Simulation summary

When a (100)-oriented surface of V-W-Cr compound V5W2Cr [I4/mmm, tetragonal] (8.5 Å film) is calculated with DFT (PBEsol), the surface energy is 3.00 J/m2.
We ran hybrid DFT (HSE06) on a vanadium-on-tantalum substitution (site 1 of 4) in Ta-W compound Ta15W [Pm-3m, cubic] (1 in 30) and found that its substitution energy is 0.42 eV.
When a neutral Hf vacancy in HfTiGe [P4/nmm] (24-atom cell, from the pure elements) is calculated with SevenNet-0 (machine-learned potential), the formation energy is 2.81 eV.
When a (100)-oriented surface of CaWO4 (calcium tungsten oxide) [I41/amd, tetragonal] (11.0 Å film) is calculated with r2SCAN+rVV10, the calculated band gap is 4.77 eV.
When NiPo [P63/mmc, hexagonal] is calculated with PET-MAD-S 1.6 (machine-learned potential), the volume is 20.2 Å³/atom.
We ran r2SCAN+SOC on the (100) surface of YRh2As2 [P4/nmm] (6.2 Å film) (remark: doubtful: it includes the strain energy of another functional's geometry) and found that its surface energy is 1.11 J/m2.
When Ru5Ir6Co [Immm] is calculated with optPBE-vdW, the density of states within about 0.4 eV of the Fermi level is 1.038 states/eV per atom, the spin polarisation near the Fermi level is -2.74 % and the largest spin moment on one atom is 0.848 μB.
We ran MACE-MPA-0 (machine-learned potential) on a neutral ruthenium-on-copper antisite defect in Ru-Ni-Cu compound Ru2NiCu [P4/mmm, tetragonal] (36-atom cell, from the pure elements) and found that its formation energy is -0.37 eV.
We ran DFT (PBEsol) on Ag12CuAu [Cmmm] and found that its density of states within about 0.4 eV of the Fermi level is 0.264 states/eV per atom and its energy of mixing from Ag6Cu and Ag6Au in the I4/mmm structure is -1.001 meV/atom.
We ran HSE12s on a (11-20)-oriented surface of HfZrBiSb (hafnium zirconium bismuth antimonide) [P-3m1, trigonal] (8.2 Å film) and found that its density of states within about 0.2 eV of the Fermi level is 0.574 states/eV per atom.
When a gold-on-lead substitution (site 1 of 4) in Pb8Se3Te5 [P-4m2, tetragonal] (1 in 16) is calculated with SCAN, the calculated widest gap near the Fermi level is 0.479 eV and the calculated gap between filled and empty levels is 0.000 eV.
We ran TM on a (100)-oriented surface of Pt-Ni-Zn compound Pt2NiZn [I4/mmm, tetragonal] (3.9 Å film) (remark: doubtful: it includes the strain energy of another functional's geometry) and found that its surface energy is 2.35 J/m2.
We ran DFT (PBEsol) on a (110)-oriented surface of Co-Cu-Al compound Co3CuAl4 [P4/mmm, tetragonal] (4.0 Å film) and found that its surface energy is 2.23 J/m2.
We ran DFT (PBEsol) on a (001)-oriented surface of Pd-Au-In compound Pd5AuIn6 [P2/m, monoclinic] (7.0 Å film) and found that its calculated band gap is 0.00 eV.
We ran hybrid DFT (HSE06) on the (110) surface of V3Ru2 [P4/mmm] (4.2 Å film) and found that its density of states within about 0.2 eV of the Fermi level is 0.687 states/eV per atom.
We ran DFT (r2SCAN) on the (10-10) surface of Ni2Cu7 [P-31m] (15.0 Å film) and found that its calculated band gap is 0.00 eV.
We ran mBEEF on CaPt3B (calcium platinum boride) [P-31m, trigonal] and found that its density of states within about 0.4 eV of the Fermi level is 0.278 states/eV per atom.
When Cd4MgS3Te2 [I-4m2, tetragonal] is calculated with DFT (LDA), the calculated band gap is 0.69 eV.
When ScBiO4 (scandium bismuth oxide) [P2/c, monoclinic] is calculated with DFT (PBEsol), the bulk modulus is 141 GPa.
When a (100)-oriented surface of Y4SiGeS2 [I-4m2, tetragonal] (5.6 Å film) is calculated with hybrid DFT (HSE06) (remark: doubtful: it includes the strain energy of another functional's geometry), the surface energy is 0.74 J/m2.
When a hafnium-on-lanthanum substitution in LaRu2AlO6 (lanthanum ruthenium aluminum oxide) [Pmn21, orthorhombic] (1 in 4) is calculated with WC, the density of states within about 0.4 eV of the Fermi level is 0.580 states/eV per atom.
When Sc8SnGe3Se4 [R-3m] is calculated with PET-OMAD-S (machine-learned potential), the bulk modulus is 76 GPa.
When GaAlMgSe2Te2 [C2, monoclinic] is calculated with DFT (r2SCAN) (remark: doubtful), the hole mass (harmonic mean over directions) is 0.406 m_e.
We ran DFT (PBEsol) on Hg2K2AsSb [P3m1, trigonal] and found that its shear modulus (Hill average) is 16.01 GPa, its Young's modulus (Hill average) is 39.65 GPa, its elastic constant C11 is 79.99 GPa, its elastic constant C12 is 32.05 GPa, its elastic constant C13 is 8.07 GPa and its elastic constant C33 is 23.03 GPa.
We ran DFT (PBEsol) on the (110) surface of TiW [Cmme] (3.9 Å film) and found that its density of states within about 0.2 eV of the Fermi level is 1.806 states/eV per atom.
When a neutral Ru-on-Zr antisite (11-fold site) in ZrRuSi [Cc] (36-atom cell, from the pure elements) is calculated with optB88-vdW (remark: doubtful: it includes the strain energy of another functional's geometry), the formation energy is 2.01 eV.
When the neutral bismuth vacancy in Bi2Sb2SeTe5 [C2/m, monoclinic] (30-atom cell, from the pure elements) is calculated with HSE06+D3(BJ) (remark: doubtful: it includes the strain energy of another functional's geometry), the formation energy is 3.44 eV.
We ran r2SCAN0 on ZrSeH2 [R3m] and found that its calculated band gap is 1.59 eV.
We ran DFT (PBEsol) on the Ba-Ni-Cu compound Ba6NiCu [P-31c, trigonal] and found that its bulk modulus is 13 GPa.
In experiments on CrMnAs (Cu2Sb type, P4/nmm), the ordered moment is 3.14 μB (for Mn, M(II) site, mainly Mn). When CrMnAs (chromium manganese arsenide) [P4/nmm, tetragonal] is calculated with DFT (PBEsol), the density of states within about 0.4 eV of the Fermi level is 0.918 states/eV per atom and the largest spin moment on one atom is 2.660 μB.
We ran DFT (r2SCAN) on a (110)-oriented surface of Ca-Mg-Au compound CaMgAu2 [P4/mmm, tetragonal] (7.2 Å film) and found that its mean distance to the nearest neighbour is 2.847 Å, its distance between the film's outermost nuclei is 5.315 Å and its shortest distance between two atoms is 2.735 Å.
We ran optB88-vdW on Ti2Ge (titanium germanide) [P4/nmm, tetragonal] and found that its density of states within about 0.2 eV of the Fermi level is 0.922 states/eV per atom.